First-principles data

compound & symmetry & method & ρ [g/cc] & decomposition energy (negative if stable) [meV per atom] & E$_{coh}$ per atom [eV atom⁻¹] & DOS(E$_F$) [per eV per atom] \\
\hline
cubic ZrCu$_2$Cd & #225 & r2SCAN meta-GGA & 8.58 & 1 & 3.81 & 0.34 \\